Calculated properties

compound & space group & system & method & remark & result \\
\hline
two-step (AB) thermal ALD of W on single-crystal W(110), A = WOCl$_4$, B = H$_2$ & - & doses: 10 Pa for 2 s then 100 Pa for 10 s, with 5 s purges & a mean-field microkinetic model on optB88-vdW//rev-vdW-DF2 (worse than guessing on published processes) & this model missed its lab check; depends on steps whose barriers are unknown & lowest deposition temperature within the ALD window, scanned from 50 to 400 °C 375 °C; T$_{max}$ of the ALD window (temperature scan from 50 to 400 °C) 400 °C \\
gaseous Te(NEt2)(OH)⁻ & - & doublet, anion of: (diethylamido)(hydroxo)tellurium & ωB97X-D3(BJ) & - & Te–N interatomic distance 2.196 Å; Te–O interatomic distance 2.179 Å; N-Te-O bond angle 154 deg \\
rutile SnO$_2$ & P4$_2$/mnm & tin-site vacancy adjacent to an antimony substitutional on tin, ground-state structure at each charge state q & HSE06 & not checked against measurements & change in defect formation energy at -1.5% volumetric strain under hydrostatic deformation, charge state -3, Fermi level at the VBM 105 meV; change in defect formation energy at +1.5% volumetric strain under hydrostatic deformation, charge state -3, Fermi level at the VBM -131 meV; strain-induced shift in formation energy under -2% in-plane biaxial strain on (001), q = -3, E$_F$ = E$_{VBM}$ 215 meV; strain-induced shift in formation energy under +2% in-plane biaxial strain on (001), q = -3, E$_F$ = E$_{VBM}$ -316 meV; strain-induced shift in formation energy for the lowest-energy defect orientation, uniaxial stress along [100], -1% strain, q = -3, E$_F$ = E$_{VBM}$ 32 meV; strain-induced shift in formation energy for the lowest-energy defect orientation, uniaxial stress along [100], +1% strain, q = -3, E$_F$ = E$_{VBM}$ -24 meV \\
fluorinated monoclinic ZrO2(001), with 7.5 bridging F per nm² & - & etch step *ZrF2 + *O + HF(g) + H2O(g) → *ZrF2-F + *O-H + H2O(g) (HF splitting its H-F bond over ZrF2 and O, with H2O as the proton's relay), 1.07 nm² cell & r2SCAN+rVV10 & - & energy of the highest occupied state of the initial slab, referenced to vacuum -8.13 eV; pre-reaction lowest unoccupied energy level of the slab with respect to vacuum -3.71 eV; highest occupied orbital energy ε$_{HOMO}$ of the slab relative to E$_{vac}$ (post-step, any volatile product removed) -8.20 eV; E$_{LUMO}$ of the reacted slab (E$_{vac}$ = 0, any gas product removed) -3.79 eV \\
β-Si3N4(0001) with 6.0 F and 6.0 NH per nm² & - & etch step (*N)SiF3 + H(g) → *NH + SiF3(g) (H• breaking the last Si-N back bond, from the N side; once the site has reacted with 2 HF), 1.50 nm² cell & r2SCAN+rVV10 & - & length of the newly formed N–H bond in the product 1.01 Å \\
amorphous 1:1:2 indium-gallium-zinc oxide & - & O atom (neighbours Ga at 1.79 Å (which has 4 O), Zn at 1.97 Å (4 O), In at 2.06 Å (5 O); 2.7 Å from the defect) at an O vacancy (charge +2; the missing O was bonded to 2 Ga and 1 Zn; nearest metals Zn at 2.6 Å, Ga at 2.9 Å, Ga at 3.0 Å, Zn at 3.1 Å and Zn at 3.2 Å) & r2SCAN & not checked against measurements; a learned potential made the glass; includes a lasting rearrangement of the glass; without the cell's charged background, about 0.2 eV higher per unit of positive charge; with the core hole its sign may differ & O 1s XPS binding energy shift (initial-state approximation) referenced to the mean of all O sites in the defect-free film 0.66 eV; O 1s binding energy shift in the initial-state approximation, relative to the same atom without the defect 0.75 eV \\
gaseous AlCl2(StBu) & - & name: (tert-butanethiolato)dichloroaluminium & G0W0@ωB97X-D3(BJ)//ωB97X-D3(BJ) & not checked against measurements & electron binding energy of occupied level 14, numbered downward from the highest with degenerate levels taken together 16.0 eV; electron binding energy of occupied level 15, numbered downward from the highest with degenerate levels taken together 18.3 eV; electron binding energy of occupied level 16, numbered downward from the highest with degenerate levels taken together 21.9 eV; electron binding energy of occupied level 17, numbered downward from the highest with degenerate levels taken together 22.7 eV; electron binding energy of occupied level 18, numbered downward from the highest with degenerate levels taken together 25.1 eV; electron binding energy of occupied level 19, numbered downward from the highest with degenerate levels taken together 26.2 eV \\
elementary step AlH(CH$_3$)$_2$* → AlH(CH$_3$)* + CH$_3$* on IrAl(110) (Al/Ir termination) precovered with 2.9 PF$_3$ per nm² & - & simulation cell of 1.02 nm² in the surface plane & RPBE//rev-vdW-DF2 & the layer rearranges into a higher form than its reference, and a lower one may exist; the clean surface was searched harder than the layer & ΔΔE_TS (covered − clean, each vs. gas phase) 0.63 eV \\